{"compound": "In-Ga-Zn oxide (amorphous, 1:2:1 metal atomic ratio)", "system": "Ga atom (bonded to 4 O at 1.82 to 1.95 Å), melt-quench model no. 3, without defects", "method": "LAK on r2SCAN geometries", "remark": "such values missed their lab check; a learned potential made the glass", "C_Q(⁷¹Ga) [MHz]": 21.5}
{"compound": "low-density amorphous InGaZnO₄ (5.53 g/cm³)", "system": "Ga atom (bonded to 4 O; 2.90 Å from the defect) at an O vacancy (charge 0; the missing O was bonded to 2 Ga and 2 Zn; nearest metals Ga at 1.2 Å, Zn at 1.8 Å, Zn at 1.9 Å, Ga at 2.6 Å and Ga at 2.9 Å)", "method": "LAK on r2SCAN geometries", "remark": "such values missed their lab check; a learned potential made the glass", "C_Q(⁷¹Ga) [MHz]": -20.7}